At the TASK level, W substituting for Ga, with H added, near the a-SiO2/a-InGaZnO4 interface (at a depth of 6.1 Å in amorphous InGaZnO4 from interface 1) (remark: one site in one model; shallow levels aren't counted; the passivant doesn't stay bonded at the defect; includes a wider rearrangement of the stack) shows a most stable defect charge state with the Fermi energy at the amorphous InGaZnO4 valence-band edge of 4 e and a stable defect charge for the Fermi level at the bottom of the conduction band of amorphous InGaZnO4 of 2 e.

At the TASK level, an O vacancy near the interface of amorphous Al2O3 on amorphous InGaZnO4 (0.2 Å into the amorphous InGaZnO4 from interface 1) (remark: one site in one model; shallow levels aren't counted; a lower structure may be missing) shows a most stable defect charge state with the Fermi energy at the amorphous InGaZnO4 valence-band edge of 2 e and a stable defect charge for the Fermi level at the bottom of the conduction band of amorphous InGaZnO4 of 0.00 e.